gas-phase dissociative ionization e⁻ + AuMe(PMe3) → Au(PMe3) + CH3⁺ + 2 e⁻
functional: PBE0-D3(BJ)//ωB97X-D3(BJ)
remark: not checked against measurements
thermochemical threshold at 0 K: 13.18 eV

electron-impact ion-pair formation from gas-phase RhH(CO)4 giving Rh(CO)4⁺ and H⁻
functional: PBE0-D3(BJ)//ωB97X-D3(BJ)
remark: not checked against measurements
thermochemical threshold at 0 K: 8.85 eV

gas-phase negative ion formation via e⁻ + BCl(AsH3) → B(AsH3) + Cl⁻
functional: r2SCAN-D4//ωB97X-D3(BJ)
remark: not checked against measurements; the neutral has a lower form
thermochemical threshold at 0 K: 1.28 eV

gas-phase negative ion formation via e⁻ + SiClBrI → SiClI + Br⁻
functional: PBE0-D3(BJ)//ωB97X-D3(BJ)
remark: not checked against measurements
thermochemical threshold at 0 K: -0.86 eV

gas-phase negative ion formation via e⁻ + BiCl3 → BiCl2 + Cl⁻
functional: PBE0-D3(BJ)//ωB97X-D3(BJ)
remark: not checked against measurements
thermochemical threshold at 0 K: -0.43 eV

gas-phase dissociative electron attachment e⁻ + SiBr(OMe)2 → SiBr(OMe)⁻ + OCH3
functional: PBE0-D3(BJ)//ωB97X-D3(BJ)
remark: not checked against measurements
thermochemical threshold at 0 K: 2.13 eV

reaction Ni(CO)2(PF3)(g) + e⁻ → Ni(CO)2⁻(g) + PF3(g)
functional: PBE0-D3(BJ)//ωB97X-D3(BJ)
remark: not checked against measurements; the double hybrid and the other functionals disagree
thermochemical threshold at 0 K: 0.65 eV

gas-phase ion-pair formation e⁻ + CuEt → Cu⁻ + C2H5⁺ + e⁻
functional: B2GP-PLYP-D3(BJ)//ωB97X-D3(BJ)
remark: not checked against measurements
thermochemical threshold at 0 K: 9.21 eV

dissociative electron ionisation of isolated Ga(SH)3 (products: Ga(SH)2, SH⁺, 2 e⁻)
functional: r2SCAN-D4//ωB97X-D3(BJ)
remark: not checked against measurements
thermochemical threshold at 0 K: 13.73 eV

the gas-phase dissociative ionization e⁻ + ZrCl3Br → ZrCl2Br + Cl⁺ + 2 e⁻
functional: CCSD(T)//ωB97X-D3(BJ)
remark: not checked against measurements
thermochemical threshold at 0 K: 17.78 eV

gas-phase dissociative electron attachment e⁻ + GaHMeCl → GaHMe + Cl⁻
functional: ωB97M-V//ωB97X-D3(BJ)
remark: not checked against measurements
thermochemical threshold at 0 K: 1.06 eV

SnH(OH2)⁺ + H + 2e⁻ channel in electron ionization of gaseous SnH2(OH2)
functional: ωB97M-V//ωB97X-D3(BJ)
remark: not checked against measurements
thermochemical threshold at 0 K: 8.94 eV